Computed values

(010) ZrTiN2O surface (Cc), 5.4-Å-thick slab; PBE; surface energy: 1.21 J/m2
(001) TiAu2 surface (I4/mmm), 16.9-Å-thick slab; r2SCAN (remark: doubtful: it includes the strain energy of another functional's geometry); surface energy: 1.74 J/m2